Calculated properties

With r²SCAN, we obtain for orthorhombic Ca3Ni2Zn9 intermetallic (No. 71) a mean Bader atomic volume of calcium of 13.6 Å^3, a mean Bader atomic volume of nickel of 16.5 Å^3 and a mean Bader atomic volume of zinc of 18.7 Å^3.

With r²SCAN+rVV10, we obtain for monoclinic Li(NH3)At (No. 4) an electron band mass of 0.32 m₀.

Calculations on tetragonal Sc5Ru4Al intermetallic (No. 123) with r²SCAN yield an interband imaginary permittivity ε″ at 0.5 eV of 56, an interband imaginary permittivity ε″ at 0.75 eV of 21, an interband imaginary permittivity ε″ at 1 eV of 8.9, an interband imaginary permittivity ε″ at 1.25 eV of 5.7, an interband imaginary permittivity ε″ at 1.5 eV of 9.9 and an interband imaginary permittivity ε″ at 2 eV of 13.

Calculations on tetragonal cesium cobalt bromide Cs3CoBr5 (No. 140) with r²SCAN+U+rVV10 shifted to the HSE06 gap yield a long-wavelength refractive index of 1.72, an optical dielectric constant of 2.95, an optical constant n at 589 nm of 1.75, a double refraction at long wavelengths of 0.001, a refractive-index anisotropy at 589 nm of 0.002 and a νd of 35.

With r²SCAN+U, we obtain for monoclinic potassium strontium plutonium oxide K3SrPu2O9 (No. 8) an E above hull of 55 meV atom⁻¹ and a ρ of 5.70 g/cc.

Calculations on orthorhombic palladium aluminum antimonide Pd8AlSb2 (No. 71) with r²SCAN yield a mean Bader atomic volume of palladium of 17.3 Å^3, a mean Bader atomic volume of aluminum of 7.1 Å^3 and a mean Bader atomic volume of antimony of 17.1 Å^3.

Calculations on SrPTe3 (P21/c) with r²SCAN+rVV10 yield an elastic modulus c46 of -3.8 GPa.

With r²SCAN+rVV10, we obtain for monoclinic C16H8O8Th (No. 15) an atomic volume of 13 Å3/atom.

With r²SCAN, we obtain for Y3Ga3Ge2 (Cmcm) a calculated Eg of 0.0 eV.

Calculations on orthorhombic lanthanum hafnium selenide La2HfSe5 (No. 62) with r²SCAN yield an atomic volume of 25 Å3/atom.

With r²SCAN+rVV10, we obtain for CsRb4KSb2 (P-6m2) an E above hull of 41 meV atom⁻¹, a cohesive energy Ec of 1.84 eV/atom, a ρ of 3.26 g/cc and a ΔHf (incl. SOC) of -0.513 eV/atom.

With r²SCAN shifted to the HSE06 gap, we obtain for monoclinic AgMg3(CO3)4 (No. 5) a calculated absorption onset relative to the band gap of 0.00 eV, an E_onset (direct absorption, α = 10/μm) of 1.50 eV, a direct absorption coefficient at 589 nm of 9.1 per μm and an ideal solar cell efficiency for a 0.5 μm thick absorber with direct absorption only of 32.2 %.

With r²SCAN, we obtain for LaPtGa2Al (Imm2) an elastic modulus c11 of 153 GPa, an elastic modulus c12 of 50.4 GPa, an elastic modulus c13 of 75.4 GPa, an elastic modulus c22 of 161 GPa, an elastic modulus c23 of 82.3 GPa and an elastic modulus c33 of 160 GPa.

With r²SCAN, we obtain for monoclinic Y2CuZn2 intermetallic (No. 12) an unscreened Drude plasma energy of 2.93 eV, a lowest unscreened intraband plasma energy over electric-field directions of 2.39 eV, an energy of the lowest-lying plasmon of 12.80 eV, a quasi-static Q_LSPR (−ε1/ε2) at 633 nm of 0.67, an opaque-surface solar absorptance α_sol of 37 % and a fraction of daylight transmitted by a 10-nm-thick film of 35 %.

Calculations on monoclinic RbCO2N4 (No. 15) with r²SCAN shifted to the HSE06 gap yield a long-wavelength refractive index of 1.86, an optical dielectric constant of 3.46, an optical constant n at 589 nm of 2.01, a double refraction at long wavelengths of 0.705, a refractive-index anisotropy at 589 nm of 0.878 and an E_onset (direct absorption, α = 1/μm) of 2.48 eV.

With r²SCAN, we obtain for cubic Ti6IrIn intermetallic (No. 200) a 3d-projected electron count per Ti site in the occupied bands of 2.9, a mean energy of the filled titanium 3d states measured from the Fermi level of -1.24 eV, a 5d-projected electron count per Ir site in the occupied bands of 7.9, a mean energy of the filled iridium 5d states measured from the Fermi level of -3.01 eV, a 5s-projected electron count per In site in the occupied bands of 1.2 and a mean energy of the filled indium 5s states measured from the Fermi level of -6.52 eV.

Calculations on orthorhombic Y6RuZn5 intermetallic (No. 65) with r²SCAN yield a 4d-projected electron count per Y site in the occupied bands of 2.4, a mean energy of the filled yttrium 4d states measured from the Fermi level of -1.78 eV, a 4d-projected electron count per Ru site in the occupied bands of 7.6, a mean energy of the filled ruthenium 4d states measured from the Fermi level of -1.78 eV, a 3d-projected electron count per Zn site in the occupied bands of 9.9 and a mean energy of the filled zinc 3d states measured from the Fermi level of -7.22 eV.

Calculations on monoclinic copper magnesium oxide Cu11Mg4O15 (No. 6) with r²SCAN yield an electron band mass of 12.00 m₀.

With r²SCAN, we obtain for orthorhombic lead mercury neptunium oxide Pb2HgNpO8 (No. 65) a VB1–VB2 splitting in the spin channel of the VBM of 0.00 eV.

Calculations on monoclinic Rb2ZrSi2O7 (No. 11) with r²SCAN+SOC yield a valence-band spin splitting Δv of 0.00 meV, a valence-band spin-splitting strength αv of 0.00 eV Å, a SOC-induced conduction-band spin splitting of 0.00 meV and a CB spin-splitting coefficient α of 0.00 eV Å.

Calculations on tetragonal La2Ag2Sn intermetallic (No. 127) with r²SCAN yield a lanthanum electric field gradient (Vzz) of -3.49 ×10²¹ V/m², an EFG asymmetry parameter η at the La site of 0.68, a La quadrupolar coupling magnitude of 17.4 MHz, a frequency of the uppermost La NQR line of 3.54 MHz, a silver electric field gradient (Vzz) of 7.25 ×10²¹ V/m² and an EFG asymmetry parameter η at the Ag site of 0.10.

With r²SCAN+rVV10, we obtain for trigonal WMoTeSe3 (No. 156) an electron density-of-states effective mass of 1.4 m₀, a NC (300 K) of 4e+19 cm^-3, a CB1–CB2 separation of 0.26 eV, a mh of 0.94 m₀, a hole DOS effective mass of 2.4 m₀ and an effective density of states in the valence band at room temperature of 9.4e+19 cm^-3.

Calculations on monoclinic barium copper uranium telluride Ba2Cu2UTe5 (No. 12) with r²SCAN+rVV10 yield a largest spin magnetic moment in an atom-centered sphere of 2.24 μ_B.

With r²SCAN, we obtain for orthorhombic SrRh6Sn6 intermetallic (No. 71) a position of the reflectivity dip of 410 nm and a reflectance at the dip of 44 %.

With r²SCAN+rVV10, we obtain for tetragonal yttrium manganese boride YMnB (No. 129) an elastic modulus c11 of 163 GPa, an elastic modulus c12 of 57.0 GPa, an elastic modulus c13 of 41.3 GPa, an elastic modulus c33 of 122 GPa, an elastic modulus c44 of 45.8 GPa and an elastic modulus c66 of 87.6 GPa.

Calculations on YMgGaGe2 (P3m1) with r²SCAN yield a real part of the dielectric function at 633 nm of 8.7 and an optical dielectric constant (imaginary part, 633 nm) of 20.

With r²SCAN+rVV10, we obtain for rhombohedral strontium silver lead bromide SrAg2PbBr6 (No. 148) an electron density-of-states effective mass of 1.3 m₀, a NC (300 K) of 3.6e+19 cm^-3, a CB1–CB2 separation of 0.49 eV, a mh of 2.6 m₀, a hole DOS effective mass of 8.4 m₀ and an effective density of states in the valence band at room temperature of 6.1e+20 cm^-3.

Calculations on tetragonal silver oxide AgO (No. 131) with r²SCAN yield an elastic modulus c11 of 139 GPa, an elastic modulus c12 of 85.2 GPa, an elastic modulus c13 of 117 GPa, an elastic modulus c33 of 226 GPa, an elastic modulus c44 of 3.1 GPa and an elastic modulus c66 of 0.7 GPa.

With HSE06, we obtain for monoclinic KTlGeSe3 (No. 12) a calculated smallest valence-to-conduction band separation at the same k-point of 2.17 eV, a calculated band gap with SOC of 1.84 eV and a calculated minimum direct band gap with spin-orbit coupling of 2.13 eV.

With r²SCAN+rVV10, we obtain for triclinic C38H8F20Mo2N2O8 (No. 2) an electron mass 11° off the a-axis of 12 m₀.

With HSE06, we obtain for monoclinic sodium osmium bromide Na2OsBr6 (No. 14) a calculated smallest valence-to-conduction band separation at the same k-point of 1.54 eV.

With r²SCAN, we obtain for ZrIrPt2 (P4/mmm) a CIE 1976 lightness of 77, an a* of 1, a b* value of -7 and a C*ab of 7.